DFT results

Compound; Theory; Remark; Base-10 logarithm of the per-site reverse rate constant in s⁻¹ at 300 °C and unit coverages
reaction MoH2Cp2* + O* → MoH2(Cp)* + cyclo[CH(O)CHCHCHCH]* on Mo(110); harmonic transition-state theory on r2SCAN+rVV10//rev-vdW-DF2; the same calculation in rev-vdW-DF2 missed its lab check on barriers; 1.8